DFT results

## GeSi11 in Cm
GGA-PBEsol results
remark: doubtful: it includes the strain energy of another functional's geometry
formation energy: 0.01 eV/atom